{"formula": "amorphous HfO₂ sandwiched between TiN(001) electrodes with 5.2 additional O atoms/nm²", "case": "Ti atom (bonded to 1 O at 1.80 Å and 5 N at 2.09 to 2.24 Å; bonded to the added O; in the electrode's outer plane) at interstitial O (1.8 Å into the amorphous HfO2 from the electrode's outer plane) in a stack", "xc": "PBEsol ΔSCF on r2SCAN geometries", "remark": "atoms' shifts narrowly missed their lab check; one small model of the interface; the stack has a lower, rebuilt form; includes a wider rearrangement of the stack; atoms move off their sites", "ΔE_B(Ti 2p) relative to the same atom in the defect-free system [eV]": 0.00, "initial-state part of the defect-induced Ti 2p BE shift (same atom, with vs. without the defect) [eV]": -0.06, "Ti 2p chemical shift due to final-state effects, relative to the same atom in the defect-free system [eV]": 0.06}
{"formula": "monoclinic ZrO2(010) between TiN(001) electrodes with 5.5 more O per nm²", "case": "Ti atom (bonded to 2 O at 1.95 to 2.23 Å and 4 N at 1.97 to 2.19 Å; 3.1 Å from the defect's centre; in the electrode's outer plane) at Al on N's site (2.0 Å into the monoclinic ZrO2(010) from the electrode's outer plane) in a stack", "xc": "PBEsol ΔSCF on r2SCAN geometries", "remark": "atoms' shifts narrowly missed their lab check; one small model of the interface; includes a wider rearrangement of the stack; atoms move off their sites", "ΔE_B(Ti 2p) relative to the same atom in the defect-free system [eV]": -0.45, "initial-state part of the defect-induced Ti 2p BE shift (same atom, with vs. without the defect) [eV]": -0.38, "Ti 2p chemical shift due to final-state effects, relative to the same atom in the defect-free system [eV]": -0.07}
{"formula": "rutile titanium(IV) oxide", "case": "Hᵢ, charge +1, atom: Ti with 6 O at 1.86 to 2.11 Å and 1 H at 2.37 Å, 2.4 Å from the defect", "xc": "r2SCAN ΔSCF", "remark": "such values missed their lab check, which had only other elements", "Ti 2p core-level binding energy shift from the defect-free crystal [eV]": -0.13, "initial-state component of the titanium 2p XPS chemical shift, referenced to the defect-free host [eV]": -0.19, "screening contribution to the Ti 2p binding-energy shift with respect to the pristine crystal [eV]": 0.06}